{"compound": "Sr2AuGa", "space_group": "Amm2, orthorhombic", "method": "mBEEF", "density of states within about 0.2 eV of the Fermi level [states/eV per atom]": 0.753, "mean Fermi velocity [10⁵ m/s]": 4.151}
{"compound": "LaRuGe3", "space_group": "I4mm, tetragonal", "method": "optB88-vdW", "density of states within about 0.2 eV of the Fermi level [states/eV per atom]": 0.414}
{"compound": "C7H6N2S8", "space_group": "C2, monoclinic", "method": "HSE06+D3(BJ)", "remark": "doubtful: a missing or small moment may come from starting with too little spin, or none", "calculated band gap [eV]": 0.00}
{"compound": "CaPdNi", "space_group": "Imma, orthorhombic", "method": "SevenNet-0 (machine-learned potential)", "bulk modulus [GPa]": 89}
{"compound": "Ga2Al6N6AsP", "space_group": "Cm, monoclinic", "system": "uniaxial [100] strain of +1%", "method": "MACE-MPA-0 (machine-learned potential)", "energy relative to the unstrained cell [meV/atom]": 0.697, "uniaxial stress, positive in tension [GPa]": 1.712}
{"compound": "Be2Pb2SSe3", "space_group": "P3m1, trigonal", "method": "DFT-PBEsol", "calculated smallest direct gap [eV]": 0.783}
{"compound": "Mn6FeAlO2", "space_group": "Fm-3m, cubic", "method": "DFT-r2SCAN", "density of states within about 0.2 eV of the Fermi level [states/eV per atom]": 0.407, "spin polarisation near the Fermi level [%]": 27.85, "shear modulus (Hill average) [GPa]": 69.25, "Young's modulus (Hill average) [GPa]": 167.3, "elastic constant C11 [GPa]": 167.8, "elastic constant C12 [GPa]": 59.30}
{"compound": "CdSnSTe", "space_group": "R3m, rhombohedral", "system": "in the PbSnSTe lattice", "method": "DFT-PBEsol", "density of states within about 0.2 eV of the Fermi level [states/eV per atom]": 0.087}
{"compound": "NbPt2SSe5", "space_group": "P3m1", "system": "at 2 GPa", "method": "r2SCAN+D3(BJ)", "lattice constant a [Å]": 3.605, "lattice constant c [Å]": 16.27, "density [g/cm³]": 8.253, "mean distance to the nearest neighbour [Å]": 2.509, "shortest distance from S to its first shell of neighbours [Å]": 2.408, "longest distance from S to its first shell of neighbours [Å]": 2.408}
{"compound": "TiMo2Si3Ge3", "space_group": "C2, monoclinic", "system": "uniaxial [010] strain of -1.2%", "method": "DFT-r2SCAN", "lattice constant a [Å]": 4.795, "lattice constant b [Å]": 8.138, "lattice constant c [Å]": 6.576, "density [g/cm³]": 7.013, "mean distance to the nearest neighbour [Å]": 2.566, "shortest distance from Si to its first shell of neighbours [Å]": 2.556}
{"compound": "Ba2ScBiPb2O9", "space_group": "Cmmm, orthorhombic", "method": "DFT-r2SCAN", "median energy of the optical transitions [eV]": 5.602}
{"compound": "Cu4P3Te4", "space_group": "P-1, triclinic", "method": "DFT-PBEsol", "volume [Å³/atom]": 21.8}
{"compound": "Sc4TiMnPt6", "space_group": "P-3m1", "method": "PBEsol+DMFT", "largest lasting moment of a d shell in the paramagnet [μB]": 3.516, "largest instantaneous moment of a d shell [μB]": 3.677}
{"compound": "HfPd4Al3", "space_group": "R-3m, rhombohedral", "system": "under biaxial strain of -1% in the (0001) plane", "method": "DFT-PBEsol", "density of states within about 0.2 eV of the Fermi level [states/eV per atom]": 0.493, "energy relative to the unstrained cell [meV/atom]": 2.073, "mean in-plane stress, positive in tension [GPa]": -2.072}
{"compound": "Ca2MgNi4Al3", "space_group": "P-4m2", "system": "-0.8% uniaxial strain along [001]", "method": "SCAN", "remark": "doubtful", "density of states within about 0.2 eV of the Fermi level [states/eV per atom]": 0.538}
{"compound": "NaCl-type scandium bismuthide", "method": "DFT-PBEsol", "formation energy [eV/atom]": -0.73}
{"compound": "Ti3Ni5", "space_group": "Cmmm, orthorhombic", "method": "MACE-MPA-0 (machine-learned potential)", "remark": "doubtful: it relaxed to a cell whose proportions differ from the given one's by over 8%", "volume [Å³/atom]": 12.7}
{"compound": "Sc3In2N5", "space_group": "Immm, orthorhombic", "system": "+3% biaxial (100) strain at constant perpendicular cell length", "method": "HSEsol", "calculated smallest direct gap [eV]": 1.859}
{"compound": "Zr2Nb2B3", "space_group": "C2/m, monoclinic", "method": "DFT-HSE06", "volume [Å³/atom]": 15.0}
{"compound": "IrGa", "space_group": "P63/mmc, hexagonal", "method": "DFT-PBEsol", "remark": "doubtful: the cell is unstable against strain in DFT", "elastic constant C11 [GPa]": 135.1, "elastic constant C12 [GPa]": 218.2, "elastic constant C13 [GPa]": 186.8, "elastic constant C33 [GPa]": 329.3, "elastic constant C44 [GPa]": 145.6}
{"compound": "Cu2SiSeS2", "space_group": "Cc, monoclinic", "method": "DFT-r2SCAN", "mean electron effective mass [m_e]": 0.22}
{"compound": "tetragonal platinum(II) sulfide", "system": "under biaxial strain of -1.5% in the (001) plane", "method": "GFN1-xTB (tight binding)", "remark": "doubtful: it relaxed to a cell whose proportions differ from the given one's by over 8%", "energy relative to the unstrained cell [meV/atom]": 2.255, "mean in-plane stress, positive in tension [GPa]": -1.216}
{"compound": "CoCuAg", "space_group": "I4mm, tetragonal", "system": "at 8 GPa", "method": "DFT-HSE06", "net magnetic moment [μB/atom]": 0.77}
{"compound": "BeZnSi2As4", "space_group": "C2", "method": "DFT-r2SCAN", "hole mass (harmonic mean over directions) [m_e]": 0.235, "energy relative to the I-4 order [meV/atom]": 0.218}